Relaxed structures from a DFT study of CH2CH2OH adsorbed on Ru(0001) precovered with 4.9 C2H5 per nm²

They can include metastable forms and reference structures, such as a clean host or a free molecule. Learned potentials proposed many of the starting structures, and made any amorphous part.

A slab (C12H30ORu64), relaxed in rev-vdW-DF2 with the first 32 atoms held:
107
Lattice="10.8425 0 0 -5.4212 9.3898 0 0 0 25" pbc="T T F"
Ru 0 1.565 6
Ru 2.711 1.565 6
Ru 5.421 1.565 6
Ru 8.132 1.565 6
Ru -1.355 3.912 6
Ru 1.355 3.912 6
Ru 4.066 3.912 6
Ru 6.777 3.912 6
Ru -2.711 6.26 6
Ru 0 6.26 6
Ru 2.711 6.26 6
Ru 5.421 6.26 6
Ru -4.066 8.607 6
Ru -1.355 8.607 6
Ru 1.355 8.607 6
Ru 4.066 8.607 6
Ru 1.355 0.783 8.138
Ru 4.066 0.783 8.138
Ru 6.777 0.783 8.138
Ru 9.487 0.783 8.138
Ru 0 3.13 8.138
Ru 2.711 3.13 8.138
Ru 5.421 3.13 8.138
Ru 8.132 3.13 8.138
Ru -1.355 5.477 8.138
Ru 1.355 5.477 8.138
Ru 4.066 5.477 8.138
Ru 6.777 5.477 8.138
Ru -2.711 7.825 8.138
Ru 0 7.825 8.138
Ru 2.711 7.825 8.138
Ru 5.421 7.825 8.138
Ru 8.131 1.547 10.245
Ru 5.443 6.241 10.245
Ru 5.427 1.544 10.268
Ru -0.006 1.564 10.264
Ru 2.714 1.568 10.276
Ru -1.35 3.921 10.272
Ru 1.364 3.905 10.282
Ru 4.048 3.901 10.277
Ru 6.791 3.928 10.256
Ru -2.699 6.248 10.273
Ru -0.002 6.261 10.267
Ru 2.713 6.26 10.263
Ru -4.056 8.61 10.277
Ru -1.343 8.607 10.283
Ru 1.369 8.599 10.251
Ru 4.053 8.617 10.264
Ru 1.321 0.802 12.337
Ru 4.075 0.766 12.318
Ru 0.002 3.143 12.322
Ru 5.424 3.106 12.296
Ru 8.134 3.122 12.306
Ru 1.36 5.485 12.322
Ru 4.081 5.481 12.299
Ru -2.692 7.825 12.34
Ru 5.415 7.796 12.286
Ru 0.016 7.867 12.311
Ru 9.547 0.799 12.367
Ru 6.784 0.854 12.374
Ru 2.737 3.101 12.409
Ru -1.365 5.502 12.38
Ru 6.724 5.509 12.369
Ru 2.673 7.817 12.373
C 6.808 2.204 14.082
H 4.41 5.817 14.108
C 5.534 6.124 14.075
H 0.877 0.626 14.233
C -0.245 0.912 14.25
H 5.889 2.89 14.205
H 7.668 2.983 14.17
H 5.454 7.271 14.195
H 1.342 5.668 14.409
H -0.002 3.117 14.45
C -1.465 5.652 14.536
C 2.355 7.659 14.509
C 3.019 3.031 14.569
O -2.617 7.788 14.573
H 4.064 1.09 14.676
H 1.568 8.387 14.746
H 10.201 0.069 14.845
H 3.832 3.742 14.781
H -0.547 7.595 14.832
H -2.506 8.734 14.803
H -2.343 5.09 14.89
H -0.581 5.135 14.939
C -0.344 2.22 15.031
H 2.109 3.468 15.005
H 3.28 8.034 14.983
C 1.984 6.302 15.088
C -1.473 7.045 15.104
C 3.34 1.709 15.263
H -1.376 2.433 15.34
H 2.854 5.679 15.33
H 2.43 1.108 15.422
C 6.898 1.469 15.43
H 7.832 0.896 15.496
H 6.105 4.582 15.523
C 5.973 5.673 15.48
H 6.066 0.763 15.553
H 6.92 6.149 15.758
H 0.295 2.221 15.934
H 1.37 6.389 16.007
H 5.222 5.952 16.241
H -1.576 7.064 16.209
H 3.807 1.858 16.256
H 6.867 2.179 16.279

A slab (C12H30ORu64), relaxed in rev-vdW-DF2 with the first 32 atoms held:
107
Lattice="10.8425 0 0 -5.4212 9.3898 0 0 0 25" pbc="T T F"
Ru 0 1.565 6
Ru 2.711 1.565 6
Ru 5.421 1.565 6
Ru 8.132 1.565 6
Ru -1.355 3.912 6
Ru 1.355 3.912 6
Ru 4.066 3.912 6
Ru 6.777 3.912 6
Ru -2.711 6.26 6
Ru 0 6.26 6
Ru 2.711 6.26 6
Ru 5.421 6.26 6
Ru -4.066 8.607 6
Ru -1.355 8.607 6
Ru 1.355 8.607 6
Ru 4.066 8.607 6
Ru 1.355 0.783 8.138
Ru 4.066 0.783 8.138
Ru 6.777 0.783 8.138
Ru 9.487 0.783 8.138
Ru 0 3.13 8.138
Ru 2.711 3.13 8.138
Ru 5.421 3.13 8.138
Ru 8.132 3.13 8.138
Ru -1.355 5.477 8.138
Ru 1.355 5.477 8.138
Ru 4.066 5.477 8.138
Ru 6.777 5.477 8.138
Ru -2.711 7.825 8.138
Ru 0 7.825 8.138
Ru 2.711 7.825 8.138
Ru 5.421 7.825 8.138
Ru 8.131 1.546 10.25
Ru 5.443 6.243 10.248
Ru 1.377 8.606 10.245
Ru 4.065 8.622 10.249
Ru 5.422 1.54 10.267
Ru -0.01 1.565 10.265
Ru 2.717 1.565 10.278
Ru -1.352 3.923 10.28
Ru 1.361 3.896 10.285
Ru 4.046 3.901 10.275
Ru 6.789 3.928 10.255
Ru -2.697 6.248 10.278
Ru -0.012 6.255 10.266
Ru 2.719 6.258 10.255
Ru -4.056 8.608 10.278
Ru -1.346 8.608 10.292
Ru 1.319 0.802 12.338
Ru 4.066 0.776 12.326
Ru -0.007 3.14 12.324
Ru 5.416 3.095 12.296
Ru 8.13 3.125 12.308
Ru 1.368 5.496 12.31
Ru 4.087 5.478 12.302
Ru -2.705 7.827 12.342
Ru 2.664 7.799 12.339
Ru 5.405 7.795 12.288
Ru 0.037 7.876 12.327
Ru 9.534 0.784 12.371
Ru 6.792 0.862 12.368
Ru 2.728 3.111 12.409
Ru -1.378 5.506 12.398
Ru 6.721 5.505 12.37
C 6.774 2.177 14.084
H 4.384 5.798 14.117
C 5.52 6.076 14.091
C 1.634 7.109 14.085
H 0.878 0.646 14.231
H 5.847 2.85 14.21
H 7.626 2.949 14.208
H 1.29 6.002 14.166
H 5.468 7.216 14.231
H 0.647 7.681 14.215
C -0.253 0.896 14.253
H -0.097 3.111 14.463
C 2.934 3.151 14.582
C -1.499 5.653 14.572
O -2.745 7.779 14.575
H 10.223 0.037 14.846
H 3.996 1.228 14.756
H 3.734 3.878 14.787
H -2.628 8.718 14.826
H -2.283 4.94 14.871
C -0.389 2.196 15.042
H 2.01 3.594 14.985
H -0.547 5.246 14.955
C 3.262 1.851 15.318
C -1.72 6.98 15.26
H -0.799 7.581 15.294
H 6.044 0.59 15.407
C 6.832 1.356 15.383
H 9.418 2.367 15.365
C 2.381 7.301 15.418
H 7.798 0.842 15.457
H 2.361 1.234 15.476
H 5.979 4.459 15.492
C 5.947 5.558 15.475
H 3.128 6.506 15.546
H 2.903 8.266 15.46
H 6.936 5.933 15.749
H 0.259 2.216 15.939
H 3.708 2.034 16.315
H 6.714 1.997 16.278
H 5.241 5.883 16.262
H -2.079 6.855 16.302
H 1.692 7.244 16.281

A slab (C12H30ORu64), relaxed in rev-vdW-DF2 with the first 32 atoms held:
107
Lattice="10.8425 0 0 -5.4212 9.3898 0 0 0 25" pbc="T T F"
Ru 0 1.565 6
Ru 2.711 1.565 6
Ru 5.421 1.565 6
Ru 8.132 1.565 6
Ru -1.355 3.912 6
Ru 1.355 3.912 6
Ru 4.066 3.912 6
Ru 6.777 3.912 6
Ru -2.711 6.26 6
Ru 0 6.26 6
Ru 2.711 6.26 6
Ru 5.421 6.26 6
Ru -4.066 8.607 6
Ru -1.355 8.607 6
Ru 1.355 8.607 6
Ru 4.066 8.607 6
Ru 1.355 0.783 8.138
Ru 4.066 0.783 8.138
Ru 6.777 0.783 8.138
Ru 9.487 0.783 8.138
Ru 0 3.13 8.138
Ru 2.711 3.13 8.138
Ru 5.421 3.13 8.138
Ru 8.132 3.13 8.138
Ru -1.355 5.477 8.138
Ru 1.355 5.477 8.138
Ru 4.066 5.477 8.138
Ru 6.777 5.477 8.138
Ru -2.711 7.825 8.138
Ru 0 7.825 8.138
Ru 2.711 7.825 8.138
Ru 5.421 7.825 8.138
Ru 2.709 1.568 10.214
Ru -1.366 3.897 10.247
Ru 6.796 3.896 10.248
Ru 0.012 1.551 10.264
Ru 5.405 1.561 10.27
Ru 8.136 1.562 10.267
Ru 1.379 3.909 10.269
Ru 4.056 3.898 10.276
Ru -2.712 6.269 10.295
Ru 0.017 6.257 10.273
Ru 2.713 6.26 10.268
Ru 5.427 6.255 10.286
Ru -4.034 8.615 10.279
Ru -1.373 8.614 10.267
Ru 1.376 8.585 10.258
Ru 4.052 8.594 10.265
Ru 6.749 0.767 12.301
Ru 9.507 0.791 12.316
Ru 0.011 3.142 12.303
Ru 2.716 3.064 12.319
Ru 5.423 3.125 12.332
Ru 6.787 5.44 12.324
Ru -1.343 5.477 12.307
Ru 4.034 5.459 12.338
Ru -0.018 7.835 12.314
Ru 5.428 7.838 12.293
Ru 1.293 0.788 12.378
Ru 4.11 0.764 12.377
Ru 8.064 3.137 12.36
Ru 1.308 5.398 12.376
Ru -2.72 7.772 12.424
Ru 2.717 7.777 12.389
C 5.304 0.184 14.084
C 0.092 0.383 14.138
H -0.182 3.543 14.121
C 6.903 3.737 14.109
C 0.149 4.666 14.078
H 6.428 0.506 14.15
H 9.797 0.647 14.179
H 5.805 3.388 14.23
H -0.871 5.183 14.196
H 6.784 4.859 14.294
H -0.023 8.444 14.252
H 5.496 8.671 14.343
H 3.102 4.922 14.623
O 3.94 5.432 14.579
C -3.022 7.573 14.572
C 2.762 7.652 14.558
H -4.035 7.162 14.728
H -3.091 8.644 14.808
H 1.73 7.413 14.861
H 2.961 8.675 14.926
C 3.737 6.721 15.246
H 4.748 7.149 15.287
C 4.743 0.74 15.405
C 0.603 1.076 15.418
H 4.676 1.837 15.367
H 7.607 2.086 15.356
C 7.595 3.185 15.371
H 8.641 3.521 15.427
H -1.027 7.133 15.412
H 1.699 1.133 15.451
H 0.224 2.104 15.47
C 0.78 4.808 15.475
H -2.19 5.799 15.543
H 3.736 0.351 15.597
H 1.643 4.129 15.573
C -2.09 6.894 15.57
H 1.105 5.837 15.676
H 0.257 0.545 16.323
H 5.382 0.458 16.262
H 7.081 3.515 16.292
H 0.069 4.531 16.274
H 3.434 6.482 16.284
H -2.339 7.207 16.602

A slab (C12H30ORu64), relaxed in rev-vdW-DF2 with the first 32 atoms held:
107
Lattice="10.8425 0 0 -5.4212 9.3898 0 0 0 25" pbc="T T F"
Ru 0 1.565 6
Ru 2.711 1.565 6
Ru 5.421 1.565 6
Ru 8.132 1.565 6
Ru -1.355 3.912 6
Ru 1.355 3.912 6
Ru 4.066 3.912 6
Ru 6.777 3.912 6
Ru -2.711 6.26 6
Ru 0 6.26 6
Ru 2.711 6.26 6
Ru 5.421 6.26 6
Ru -4.066 8.607 6
Ru -1.355 8.607 6
Ru 1.355 8.607 6
Ru 4.066 8.607 6
Ru 1.355 0.783 8.138
Ru 4.066 0.783 8.138
Ru 6.777 0.783 8.138
Ru 9.487 0.783 8.138
Ru 0 3.13 8.138
Ru 2.711 3.13 8.138
Ru 5.421 3.13 8.138
Ru 8.132 3.13 8.138
Ru -1.355 5.477 8.138
Ru 1.355 5.477 8.138
Ru 4.066 5.477 8.138
Ru 6.777 5.477 8.138
Ru -2.711 7.825 8.138
Ru 0 7.825 8.138
Ru 2.711 7.825 8.138
Ru 5.421 7.825 8.138
Ru 8.131 1.546 10.25
Ru 5.443 6.243 10.247
Ru 1.377 8.606 10.245
Ru 4.066 8.621 10.249
Ru 5.422 1.54 10.267
Ru -0.009 1.564 10.264
Ru 2.717 1.565 10.278
Ru -1.352 3.923 10.28
Ru 1.361 3.896 10.285
Ru 4.046 3.901 10.275
Ru 6.789 3.928 10.255
Ru -2.697 6.248 10.278
Ru -0.012 6.255 10.266
Ru 2.719 6.258 10.255
Ru -4.055 8.608 10.278
Ru -1.346 8.608 10.292
Ru 1.319 0.802 12.338
Ru 4.066 0.776 12.326
Ru -0.007 3.14 12.324
Ru 5.416 3.095 12.296
Ru 8.13 3.124 12.308
Ru 1.368 5.497 12.31
Ru 4.087 5.478 12.302
Ru -2.705 7.827 12.342
Ru 2.665 7.799 12.339
Ru 5.407 7.795 12.288
Ru 0.037 7.876 12.327
Ru 9.535 0.784 12.371
Ru 6.792 0.862 12.368
Ru 2.728 3.111 12.409
Ru -1.378 5.506 12.399
Ru 6.721 5.505 12.37
C 6.775 2.178 14.085
H 4.383 5.803 14.116
C 5.519 6.079 14.089
C 1.635 7.108 14.086
H 0.881 0.645 14.23
H 5.847 2.849 14.213
H 7.625 2.949 14.209
H 1.287 6.002 14.166
H 5.469 7.22 14.228
H 0.65 7.682 14.216
C -0.25 0.895 14.252
H -0.095 3.112 14.46
C 2.939 3.149 14.581
C -1.496 5.651 14.573
O -2.743 7.777 14.577
H 4 1.225 14.749
H 10.226 0.038 14.846
H 3.738 3.876 14.785
H -2.628 8.714 14.832
H -2.279 4.936 14.872
C -0.386 2.197 15.039
H 2.015 3.591 14.986
H -0.543 5.245 14.955
C 3.268 1.848 15.314
C -1.719 6.977 15.262
H -0.797 7.577 15.296
H 6.05 0.585 15.404
H 7.803 0.838 15.449
C 6.837 1.352 15.381
H 9.421 2.367 15.363
C 2.383 7.295 15.42
H 2.368 1.232 15.475
H 5.972 4.465 15.495
C 5.944 5.564 15.475
H 2.925 8.248 15.457
H 3.113 6.485 15.555
H 6.936 5.935 15.746
H 0.263 2.219 15.936
H 3.719 2.03 16.31
H 6.72 1.989 16.277
H 5.241 5.894 16.261
H -2.078 6.852 16.303
H 1.691 7.258 16.282

A slab (C10H25Ru64), relaxed in rev-vdW-DF2 with the first 32 atoms held:
99
Lattice="10.8425 0 0 -5.4212 9.3898 0 0 0 25" pbc="T T F"
Ru 0 1.565 6
Ru 2.711 1.565 6
Ru 5.421 1.565 6
Ru 8.132 1.565 6
Ru -1.355 3.912 6
Ru 1.355 3.912 6
Ru 4.066 3.912 6
Ru 6.777 3.912 6
Ru -2.711 6.26 6
Ru 0 6.26 6
Ru 2.711 6.26 6
Ru 5.421 6.26 6
Ru -4.066 8.607 6
Ru -1.355 8.607 6
Ru 1.355 8.607 6
Ru 4.066 8.607 6
Ru 1.355 0.783 8.138
Ru 4.066 0.783 8.138
Ru 6.777 0.783 8.138
Ru 9.487 0.783 8.138
Ru 0 3.13 8.138
Ru 2.711 3.13 8.138
Ru 5.421 3.13 8.138
Ru 8.132 3.13 8.138
Ru -1.355 5.477 8.138
Ru 1.355 5.477 8.138
Ru 4.066 5.477 8.138
Ru 6.777 5.477 8.138
Ru -2.711 7.825 8.138
Ru 0 7.825 8.138
Ru 2.711 7.825 8.138
Ru 5.421 7.825 8.138
Ru 8.131 1.544 10.249
Ru 5.442 6.245 10.245
Ru 1.376 8.6 10.25
Ru 5.426 1.54 10.268
Ru -0.013 1.565 10.26
Ru 2.717 1.566 10.281
Ru -1.349 3.92 10.274
Ru 1.362 3.893 10.285
Ru 4.05 3.905 10.28
Ru 6.789 3.923 10.258
Ru -2.698 6.255 10.257
Ru -0.007 6.258 10.268
Ru 2.721 6.257 10.268
Ru -4.053 8.604 10.267
Ru -1.347 8.608 10.289
Ru 4.061 8.62 10.255
Ru 1.323 0.783 12.338
Ru 4.05 0.756 12.34
Ru -0.015 3.147 12.332
Ru 5.426 3.101 12.3
Ru 8.136 3.135 12.324
Ru -1.398 5.493 12.316
Ru 1.354 5.491 12.323
Ru 4.098 5.477 12.319
Ru -2.691 7.821 12.313
Ru 0.009 7.844 12.348
Ru 5.425 7.787 12.302
Ru 9.535 0.785 12.379
Ru 6.801 0.861 12.374
Ru 2.736 3.111 12.399
Ru 6.767 5.524 12.374
Ru 2.643 7.795 12.363
C 6.789 2.212 14.076
C 5.633 6.189 14.089
C 1.522 7.064 14.089
H 0.894 0.633 14.242
H 5.866 2.89 14.214
H 7.644 2.987 14.202
H 4.589 5.729 14.235
H 1.212 5.942 14.184
H 5.403 7.318 14.205
C -0.226 0.923 14.25
H 0.502 7.577 14.267
H -0.064 3.151 14.464
H 4.069 1.155 14.603
C 3 3.099 14.558
H 10.217 0.078 14.841
H 3.788 3.836 14.782
C -0.34 2.227 15.039
H 2.072 3.509 14.985
C 3.354 1.766 15.211
H 6.09 0.608 15.4
H 7.839 0.9 15.45
H 2.477 1.123 15.366
C 6.86 1.39 15.375
H -1.368 2.396 15.386
C 6.391 5.848 15.386
H -3.479 6.36 15.402
C 2.316 7.285 15.391
H 2.753 8.29 15.435
H 6.582 4.767 15.457
H 3.136 6.557 15.457
H 0.331 2.24 15.918
H 3.85 1.901 16.192
H 6.728 2.031 16.267
H 5.818 6.152 16.281
H 1.675 7.15 16.28
